Calculated properties

PBE+D3(BJ) run on TaW3S7Se (P3m1, no. 156) finished: length of lattice vector a = 3.205 angstrom, c-axis lattice parameter = 24.30 angstrom, volumetric mass density = 7.957 g/cm^3, average distance from each atom to its closest neighbor = 2.433 angstrom, minimum first-shell coordination distance d_min of Ta = 2.446 angstrom, maximum first-shell Ta–neighbour separation r_max = 2.448 angstrom